DFT results

A nanosheet of orthorhombic ordered MoS1.5Se0.5 (Pmc2_1) (3 layers thick) was studied in r2SCAN+D3(BJ), where its energy of cleavage equals 0.49 J m⁻².
A nanosheet of rhombohedral iron lead oxide FePbO3 (R-3) (2 layers thick) was studied in rev-vdW-DF2 (remark: doubtful), where its energy of cleavage equals 0.22 J m⁻².
A nanosheet of trigonal InGeTe3 (P-31m) (2 layers thick) was studied in r2SCAN+D3(BJ), where its energy of cleavage equals 0.31 J m⁻².
A nanosheet of trigonal ZrP2O6F2 (P-3m1) (1 ML) was studied in vdW-DF2, where its energy of cleavage equals 0.45 J m⁻².
A nanosheet of rhombohedral copper tin chloride Cu2SnCl6 (R-3) (2 layers thick) was studied in r2SCAN+rVV10, where its energy of cleavage equals 0.27 J m⁻².
Within r2SCAN+D3(BJ), a nanosheet of monoclinic SnTeS4 (C2/m) (1 ML) is found to have an energy of cleavage of 0.29 J m⁻².
A nanosheet of trigonal calcium manganese iodide Ca2MnI6 (P-31m) (1 ML) was studied in r2SCAN+rVV10, where its energy of cleavage equals 0.17 J m⁻².
Within PET-OMat-S+D3(BJ) (machine-learned potential), a sheet of Th2S2SeH2 (R-3m) (2 layers) is found to have an energy of cleavage of 0.36 J m⁻².
A sheet of Sb6S4Se2Te3 (Cm) (2 layers) was studied in rVV10, where its energy of cleavage equals 0.40 J m⁻².
A nanosheet of rhombohedral aluminum chloride AlCl3 (R-3) (4 layers thick) was studied in r2SCAN+rVV10, where its energy of cleavage equals 0.21 J m⁻².
A sheet of GeP (R-3m) (3 layers) was studied in r2SCAN+D3(BJ), where its energy of cleavage equals 0.33 J m⁻².
Within rVV10, a nanosheet of monoclinic Ti2Sn3SSe9 (Cm) (1 ML) is found to have an energy of cleavage of 0.38 J m⁻².